DFT results

Within DFT (r2SCAN), Si3Ge3N8 (space group C2, #5) is found to have an electron effective mass m* of 0.37 mₑ. Within DFT (PBE), InAl4GaN6 (space group Cm, #8) is found to have an electron effective mass m* of 0.25 mₑ. A sheet of InGaSe2 (space group P63mc) (4 layers) was studied in DFT (LDA), where its electron effective mass m* equals 0.14 mₑ. W3MoSe4Te2S2 (space group Pm, #6) was studied in r2SCAN+rVV10, where its electron effective mass m* equals 0.55 mₑ.